DFT results

Compound; Space group; Case; Theory; Result
CsRbCdFeH6; P3m1; -; DFT-PBEsol; electron effective mass 1.66 m_e
C14H14N4O4; #2; at p = 1 GPa; RS-DDH; theoretical band gap 4.4 eV